First-principles data

## wurtzite cadmium(II) selenide
PBEsol results
formation energy from the elements: -0.56 eV atom⁻¹
measured: formation enthalpy -144.8 kJ/mol

## SSeW [R3m], nanosheet, 2 monolayers
PBE+D3(BJ) results
remark: doubtful
E$_{vac}$ − E$_{CBM}$: 3.27 eV